The (110) surface plane of monoclinic Y-Ni-Zn compound YNiZn$_{11}$ in C2/m was studied in RPBE (remark: on the YZn4 side of (110), next to Y and Zn), where its DFT-RPBE N$_2$ dissociation barrier relative to the adsorbed molecule equals 2.33 eV, its dissociative adsorption barrier of gas-phase N$_2$ (RPBE) equals 2.03 eV, its E$_{ads}$(dissociated N$_2$, adjacent fragments, RPBE) equals 0.93 eV and its N$_2$ dissociation TS energy (RPBE) equals 2.03 eV.
The (021) surface plane of orthorhombic Rb$_4$P$_3$ (rubidium phosphide) in Cmcm was studied in RPBE (remark: on (021), next to P and Rb), where its DFT-RPBE N$_2$ dissociation barrier relative to the adsorbed molecule equals 2.57 eV, its dissociative adsorption barrier of gas-phase N$_2$ (RPBE) equals 2.37 eV, its E$_{ads}$(dissociated N$_2$, adjacent fragments, RPBE) equals 0.11 eV and its N$_2$ dissociation TS energy (RPBE) equals 2.37 eV.
The (001) surface plane of orthorhombic Ba$_2$Si (dibarium silicide) in Pnma was studied in RPBE (remark: on (001), next to Ba and Si), where its DFT-RPBE N$_2$ dissociation barrier relative to the adsorbed molecule equals 0.60 eV and its E$_{ads}$(dissociated N$_2$, adjacent fragments, RPBE) equals -1.69 eV.
The (100) surface of CaTbTl2 in P4/mmm was studied in RPBE (remark: on the TbTl side of (100), next to Ca, Tb and Tl), where its DFT-RPBE N$_2$ dissociation barrier relative to the adsorbed molecule equals 0.65 eV and its E$_{ads}$(dissociated N$_2$, adjacent fragments, RPBE) equals -1.38 eV.
Within RPBE, the (100) surface of A15 Mo3Os in Pm-3n (remark: on the Mo side of (100), next to Mo and Os) is found to have a DFT-RPBE N$_2$ dissociation barrier relative to the adsorbed molecule of 1.32 eV and an E$_{ads}$(dissociated N$_2$, adjacent fragments, RPBE) of -0.78 eV.
The (11$\bar{2}$1) surface plane of hexagonal HfCo$_3$B$_2$ (hafnium cobalt boride) in P6/mmm was studied in RPBE (remark: on (11−21), next to B, Co and Hf), where its DFT-RPBE N$_2$ dissociation barrier relative to the adsorbed molecule equals 0.20 eV and its E$_{ads}$(dissociated N$_2$, adjacent fragments, RPBE) equals -1.63 eV.
The (100) surface plane of monoclinic Er$_3$Ru$_2$GaGe$_2$ (erbium ruthenium gallium germanide) in C2/m was studied in RPBE (remark: on (100), nearest to Ge), where its DFT-RPBE N$_2$ dissociation barrier relative to the adsorbed molecule equals 1.20 eV, its dissociative adsorption barrier of gas-phase N$_2$ (RPBE) equals 0.63 eV, its E$_{ads}$(dissociated N$_2$, adjacent fragments, RPBE) equals -1.50 eV and its N$_2$ dissociation TS energy (RPBE) equals 0.63 eV.
Within RPBE, the (111) surface of YNiRh2B in P4/mmm (remark: on (111), next to Ni, Rh and Y) is found to have a DFT-RPBE N$_2$ dissociation barrier relative to the adsorbed molecule of 1.78 eV, a dissociative adsorption barrier of gas-phase N$_2$ (RPBE) of 1.18 eV, an E$_{ads}$(dissociated N$_2$, adjacent fragments, RPBE) of 0.44 eV and a N$_2$ dissociation TS energy (RPBE) of 1.18 eV.
The (20$\bar{1}$) surface plane of monoclinic La-Ni-Cu compound La$_2$NiCu$_2$ in C2/m was studied in RPBE (remark: on (20−1), next to Cu, La and Ni), where its DFT-RPBE N$_2$ dissociation barrier relative to the adsorbed molecule equals 1.02 eV, its dissociative adsorption barrier of gas-phase N$_2$ (RPBE) equals 0.52 eV, its E$_{ads}$(dissociated N$_2$, adjacent fragments, RPBE) equals -1.58 eV and its N$_2$ dissociation TS energy (RPBE) equals 0.52 eV.
The (110) surface of NaLa3Tl4 in Im-3m was studied in RPBE (remark: on the LaTl side of (110), next to La), where its DFT-RPBE N$_2$ dissociation barrier relative to the adsorbed molecule equals 0.62 eV.
The (010) surface plane of orthorhombic LaRu$_2$Si (lanthanum ruthenium silicide) in Cmcm was studied in RPBE (remark: on the La side of (010), next to La and Ru), where its DFT-RPBE N$_2$ dissociation barrier relative to the adsorbed molecule equals 0.83 eV, its N$_2$ dissociation TS energy (RPBE) equals 0.15 eV and its E$_{ads}$(dissociated N$_2$, adjacent fragments, RPBE) equals -0.99 eV.
Within RPBE, the (211) surface plane of cubic U$_4$Tc$_7$Ge$_6$ (uranium technetium germanide) in Im$\bar{3}$m (remark: on (211), next to Tc and U) is found to have a DFT-RPBE N$_2$ dissociation barrier relative to the adsorbed molecule of 0.73 eV, a N$_2$ dissociation TS energy (RPBE) of 0.11 eV and an E$_{ads}$(dissociated N$_2$, adjacent fragments, RPBE) of -1.51 eV.
The (110) surface plane of tetragonal Y-Mg-Ni compound Y$_2$MgNi$_2$ in P4/mbm was studied in RPBE (remark: on (110), next to Ni and Y), where its DFT-RPBE N$_2$ dissociation barrier relative to the adsorbed molecule equals 1.37 eV, its N$_2$ dissociation TS energy (RPBE) equals 0.11 eV and its E$_{ads}$(dissociated N$_2$, adjacent fragments, RPBE) equals -1.84 eV.
Within RPBE, the (011) surface of Mo2P in Pnma (remark: on (011), next to Mo) is found to have a DFT-RPBE N$_2$ dissociation barrier relative to the adsorbed molecule of 1.75 eV, a dissociative adsorption barrier of gas-phase N$_2$ (RPBE) of 0.99 eV, an E$_{ads}$(dissociated N$_2$, adjacent fragments, RPBE) of -0.18 eV and a N$_2$ dissociation TS energy (RPBE) of 0.99 eV.